Formula; Symmetry; Method; Result
Pd5K; P6/mmm, hexagonal; Meep, on r2SCAN; "wire-grid extinction ratio at 365 nm 18.5 dB; wire-grid transmittance at 365 nm 64 %"
Zn9Mn3P8O32; P-1, triclinic; r2SCAN, with a whole hole; "cross-section at the first peak of the P K edge with a whole hole 0.655 Mb; first peak of the P K edge with a whole hole 2152.47 eV; first inflection of the P K edge with a whole hole 2151.2 eV; tallest peak of the P K edge with a whole hole 2152.5 eV"